Simulation summary

HfNi4Al3 (space group R-3m) by r²SCAN -> elastic constant (C11) 274 GPa, elastic constant (C12) 119 GPa, elastic constant (C13) 129 GPa, elastic constant (C33) 242 GPa, elastic constant (C44) 60.4 GPa, elastic constant (C14) -36.0 GPa
Rb4Au2SbP (space group Amm2) by r2SCAN+rVV10 -> elastic constant (C11) 28.4 GPa, elastic constant (C12) 5.6 GPa, elastic constant (C13) 22.7 GPa, elastic constant (C22) 45.4 GPa, elastic constant (C23) 13.3 GPa, elastic constant (C33) 42.2 GPa
InIrO6Ti (space group P4_2nm) by r²SCAN -> elastic constant (C11) 270 GPa, elastic constant (C12) 200 GPa, elastic constant (C13) 173 GPa, elastic constant (C33) 413 GPa, elastic constant (C44) 95.2 GPa, elastic constant (C66) 185 GPa
ZnSnWO6 (space group P-31c) by r²SCAN -> elastic constant (C11) 325 GPa, elastic constant (C12) 162 GPa, elastic constant (C13) 144 GPa, elastic constant (C33) 275 GPa, elastic constant (C44) 106 GPa, elastic constant (C15) 5.8 GPa
Au2CaZn2 (space group I4/mmm) by r²SCAN -> elastic constant (C11) 81.0 GPa, elastic constant (C12) 68.0 GPa, elastic constant (C13) 77.2 GPa, elastic constant (C33) 132 GPa, elastic constant (C44) 21.7 GPa, elastic constant (C66) 20.8 GPa
CuErO8W2 (space group P-1) by r²SCAN -> elastic constant (C44) 58.3 GPa, elastic constant (C55) 62.0 GPa, elastic constant (C66) 63.9 GPa, elastic constant (C14) 11.9 GPa, elastic constant (C15) 20.0 GPa, elastic constant (C16) -11.7 GPa
Al2CuIr (space group Cmme) by r²SCAN -> elastic constant (C44) 104 GPa, elastic constant (C55) 74.3 GPa, elastic constant (C66) 122 GPa
IrPt5 (space group Cmmm) by r²SCAN -> elastic constant (C44) 88.9 GPa, elastic constant (C55) 96.5 GPa, elastic constant (C66) 86.4 GPa